hexagonal Mn$_2$Au$_3$Al$_3$ (space group P6$_3$/mcm)
functional: DFT-r2SCAN
magnetic moment on the manganese atom: 4.00 μ_B
magnetic moment on the gold atom: 0.04 μ_B
magnetic moment on the aluminum atom: -0.04 μ_B

orthorhombic Ba$_2$LaCu$_2$CoO$_7$ (space group Pmmm)
functional: r²SCAN+U
Ba 5p electron count per atom (filled states): 5.9
centroid of the occupied Ba 5p PDOS (E$_{VBM}$ = 0): -10.89 eV
La 5d electron count per atom (filled states): 1.2
centroid of the occupied La 5d PDOS (E$_{VBM}$ = 0): -2.90 eV
La 4f electron count per atom (filled states): 0.3
centroid of the occupied La 4f PDOS (E$_{VBM}$ = 0): -1.66 eV

tetragonal LaNiAsN (space group P4/nmm)
functional: DFT-r2SCAN
wavelength at the reflectance minimum: 700 nm
reflectivity at the dip: 25 %

orthorhombic Ti$_5$Si$_2$Sb$_2$ (space group Cmce)
functional: DFT-r2SCAN
Sb 5p electron count per atom (filled states): 3.7
centroid of the occupied Sb 5p PDOS (E$_F$ = 0): -3.48 eV

β-AgIO$_3$
functional: r²SCAN+rVV10
energy above the ground-state hull: 0.0 meV per atom
cohesive energy E$_c$: 3.00 eV atom⁻¹
mass per unit volume: 6.24 g/cm³
E$_{form}$ (SOC): -0.353 eV atom⁻¹
measured: AgIO3 (Pca21): formation enthalpy = -42.02 kcal/mol, or -0.3644 eV/atom (298 K); AgIO3 (orthorhombic, Pca21): density = 5.89 g/cm³

tetragonal MgTiRhZn (space group P4mm)
functional: DFT-r2SCAN
CIE L*: 77
CIE 1976 a* coordinate: 0.00
b*: 1
C*$_{ab}$: 1

trigonal EuMn$_2$As$_2$ (space group P-3m1)
functional: DFT-r2SCAN
volume per atom: 22 Å^3/atom

tetragonal Sr$_2$NiBiN (space group P4/mmm)
functional: DFT-r2SCAN
Bi quadrupolar asymmetry parameter η$_Q$: 0.00
modulus of the bismuth nuclear quadrupole coupling e²Qq/h: 821 MHz
highest-frequency Bi NQR line: 137 MHz
electric field gradient (EFG) V$_{zz}$ at nitrogen nuclei: -3.90 ×10²¹ V/m²
N quadrupolar asymmetry parameter η$_Q$: 0.00
modulus of the nitrogen nuclear quadrupole coupling e²Qq/h: 1.93 MHz

monoclinic ordered SnSe$_{0.8}$S$_{0.2}$ (space group C2/m)
functional: r²SCAN+rVV10
volume per atom: 26 Å^3/atom

orthorhombic Ba$_2$MgHfS$_5$ (space group Cmc2$_1$)
functional: r²SCAN with spin–orbit coupling
valence-band spin-splitting energy: 0.00 meV
VB spin-splitting coefficient α: 0.07 eV Å
spin splitting Δ$_{CB}$: 0.00 meV

BaMoF5 (space group P212121)
functional: r²SCAN+U
Ba 5p electron count per atom (filled states): 6.0
centroid of the occupied Ba 5p PDOS (E$_{VBM}$ = 0): -11.51 eV
Mo 4d electron count per atom (filled states): 3.9
centroid of the occupied Mo 4d PDOS (E$_{VBM}$ = 0): -2.67 eV
F 2p electron count per atom (filled states): 5.7
centroid of the occupied F 2p PDOS (E$_{VBM}$ = 0): -4.40 eV

tetragonal CeOS (space group P4/nmm)
functional: DFT-r2SCAN
splitting of the top two valence bands: 0.00 eV

rhombohedral Rb$_4$YAc$_3$Se$_8$ (space group R-3m)
functional: r²SCAN+rVV10
average QTAIM atomic volume of Rb: 29.4 Å³
average QTAIM atomic volume of Y: 16.2 Å³
average QTAIM atomic volume of Ac: 26.0 Å³
average QTAIM atomic volume of Se: 42.5 Å³

orthorhombic LaNi$_2$Ga$_3$ (space group Cmcm)
functional: DFT-r2SCAN
electronic density of states at the Fermi level N(E$_F$): 0.46 per eV per atom

monoclinic Ba$_2$Au$_2$Sn (space group C2/c)
functional: DFT-r2SCAN
real part of the relative permittivity at 633 nm: -3.3
imaginary part of the dielectric constant at a wavelength of 633 nm: 14

orthorhombic TlCaBiO$_4$ (space group Imma)
functional: DFT-r2SCAN
electric field gradient (EFG) V$_{zz}$ at bismuth nuclei: -9.90 ×10²¹ V/m²
Bi quadrupolar asymmetry parameter η$_Q$: 0.38
modulus of the bismuth nuclear quadrupole coupling e²Qq/h: 101 MHz
highest-frequency Bi NQR line: 16.6 MHz